Calculated properties

At the DFT (r2SCAN) level, orthorhombic Mo2WV6 (Fmmm) shows an elastic stiffness constant C11 of 372 GPa, an elastic stiffness constant C12 of 148 GPa, an elastic stiffness constant C13 of 162 GPa, an elastic stiffness constant C22 of 336 GPa, an elastic stiffness constant C23 of 191 GPa and an elastic stiffness constant C33 of 314 GPa.
According to DFT (r2SCAN), tetragonal Ru2CoV (P4/mmm) has a minimum cobalt–ruthenium bond distance d_min of 2.60 Å and a minimum vanadium–ruthenium bond distance d_min of 2.60 Å.
According to DFT (r2SCAN), Ba4SnP (P4/mmm) has a minimum barium–phosphorus bond distance d_min of 3.40 Å and a minimum barium–tin bond distance d_min of 3.56 Å.
According to r2SCAN+rVV10, monoclinic Ag2NaCs3P2 (Pm) has a theoretical band-gap energy of 1.13 eV.
At the r2SCAN+U level, Rb3Sr2PuO6 (C2/m) shows an average Bader volume per Rb atom of 24.6 Å3, an average Bader volume per Sr atom of 17.4 Å3, an average Bader volume per Pu atom of 15.2 Å3 and an average Bader volume per O atom of 16.6 Å3.
At the hybrid DFT (HSE06) level, monoclinic AcSr2KSe4 (P2/m) shows a theoretical band-gap energy of 2.36 eV.
According to DFT (r2SCAN), monoclinic Pd4Mg2Ca3 (C2/m) has an interband contribution to ε2 at 0.5 eV of 69, an interband contribution to ε2 at 0.75 eV of 35, an interband contribution to ε2 at 1 eV of 19, an interband contribution to ε2 at 1.25 eV of 12, an interband contribution to ε2 at 1.5 eV of 9.2 and an interband contribution to ε2 at 2 eV of 8.3.
At the r2SCAN+rVV10 level, monoclinic barium triselenide (Pc) shows an elastic stiffness constant C46 of 3.5 GPa.